DFT results

1. ZnTaO3F in P-1, Li_Zn: r2SCAN with HSE06 band edges (remark: further charges may be stable) emission width at 300 K (electron capture at charge 0) 0.79 eV
2. BaCa2Si3O9 in P-1, Al_Si, site 2i at 0.38 0.4 0.78: r2SCAN with HSE06 band edges (remark: further charges may be stable) emission width at 300 K (electron capture at charge 0) 0.73 eV
3. double perovskite Ca2ScSbO6, Li_Ca: r2SCAN with HSE06 band edges (remark: further charges may be stable) emission width at 300 K (electron capture at charge 0) 0.68 eV
4. Cd2ZnS3 in Imm2, Va_Cd: r2SCAN with HSE06 band edges (remark: further charges may be stable) emission width at 300 K (electron capture at charge -1) 0.39 eV
5. rhombohedral bismuth triiodide in R-3, Va_I: r2SCAN+rVV10 with HSE06 band edges (remark: further charges may be stable) emission width at 300 K (hole capture at charge -1) 0.41 eV
6. zinc gallium selenide in P-42m, Li_Zn: r2SCAN with HSE06 band edges (remark: further charges may be stable) emission width at 300 K (electron capture at charge 0) 0.41 eV
7. In2TeSe2 in I4_1md, N_Se: r2SCAN+rVV10 with HSE06 band edges emission width at 300 K (electron capture at charge 0) 0.42 eV
8. InGa2Te3 in C2/m, I_Te, site 4i at 0.47 0 0.68: r2SCAN+rVV10 with HSE06 band edges emission width at 300 K (hole capture at charge -1) 0.29 eV